## non-crystalline InGaZnO<sub>4</sub> formed by cooling at 270 kelvin per picosecond, In atom (bonded to 6 O; 2.59 Å from the defect) at interstitial H (charge -1; as a hydroxyl; nearest metals Ga at 2.4 Å, In at 2.6 Å, In at 2.6 Å, Zn at 3.0 Å and Ga at 3.2 Å)
LAK on r2SCAN geometries results
remark: such values missed their lab check, which had only other elements; a learned potential made the glass; it may ionize in a larger cell; metals trap two of the electrons, and in HSE06 such forms are almost never as stable as charge +1; includes a lasting rearrangement of the glass
C_Q (e²qQ/h) of ¹¹⁵In: -186 MHz